Simulation summary

A molybdenum interstitial (Moᵢ) in cristobalite-like GeSe₂ (I-42d, no. 122) was studied in r2SCAN+rVV10, where its shortest Mo–Se bond length, q = +3 equals 2.58 angstrom, its shortest Mo–Se bond length, q = +2 equals 2.58 angstrom, its shortest Mo–Se bond length, q = +1 equals 2.49 angstrom and its shortest Mo–Se bond length, q = 0 equals 2.49 angstrom.